Within r²SCAN+rVV10, KYMo2O8 (space group Pbcn, #60) is found to have a ΔHf of -2.66 eV per atom.